## Zr3S in Cmcm
r2SCAN, for the best-conducting or the mean polarisation results
remark: above a zero of ε1 at 0.38 eV that is too damped to count
lowest plasmon energy ħω_p (highest-conductivity or averaged polarization): 7.79 eV

## BaZnSn in P63/mmc
r2SCAN, for the best-conducting or the mean polarisation results
remark: above a zero of ε1 at 0.31 eV that is too damped to count
lowest plasmon energy ħω_p (highest-conductivity or averaged polarization): 10.19 eV

## ordered Hf0.2Ti0.8Te2 in C2/m
r2SCAN+rVV10, for the best-conducting or the mean polarisation results
remark: above a zero of ε1 at 0.51 eV that is too damped to count
lowest plasmon energy ħω_p (highest-conductivity or averaged polarization): 17.69 eV

## YCo9Si2 in I41/amd
r2SCAN, for the best-conducting or the mean polarisation results
remark: above a zero of ε1 at 5.17 eV that is too damped to count
lowest plasmon energy ħω_p (highest-conductivity or averaged polarization): 17.72 eV

## ThFe2Ge2 in I4/mmm
r2SCAN, for the best-conducting or the mean polarisation results
remark: above a zero of ε1 at 0.54 eV that is too damped to count
lowest plasmon energy ħω_p (highest-conductivity or averaged polarization): 16.25 eV

## Ti3N in R-3c
r2SCAN, for the best-conducting or the mean polarisation results
remark: above a zero of ε1 at 0.62 eV that is too damped to count
lowest plasmon energy ħω_p (highest-conductivity or averaged polarization): 13.73 eV

## Fe6CoGe in P4/mmm
r2SCAN, for the best-conducting or the mean polarisation results
remark: above a zero of ε1 at 6.29 eV that is too damped to count
lowest plasmon energy ħω_p (highest-conductivity or averaged polarization): 16.69 eV

## Fe2Zn3 in I4/mmm
r2SCAN, for the best-conducting or the mean polarisation results
lowest plasmon energy ħω_p (highest-conductivity or averaged polarization): 14.82 eV

## Hf2Se in Pnnm
r2SCAN, for the best-conducting or the mean polarisation results
remark: above a zero of ε1 at 1.23 eV that is too damped to count
lowest plasmon energy ħω_p (highest-conductivity or averaged polarization): 20.04 eV

## HgSbAs in P3m1
r2SCAN, for the best-conducting or the mean polarisation results
remark: above a zero of ε1 at 1.26 eV that is too damped to count
lowest plasmon energy ħω_p (highest-conductivity or averaged polarization): 14.59 eV

## Pr2Cu5Al5 in Pmmm
r2SCAN, for the best-conducting or the mean polarisation results
remark: above a zero of ε1 at 2.19 eV that is too damped to count
lowest plasmon energy ħω_p (highest-conductivity or averaged polarization): 14.27 eV

## Sr5Sn3 in P63/mcm, wavelength: 633, thickness: 10
r2SCAN, for the best-conducting or the mean polarisation results
remark: above a zero of ε1 at 0.19 eV that is too damped to count
lowest plasmon energy ħω_p (highest-conductivity or averaged polarization): 10.25 eV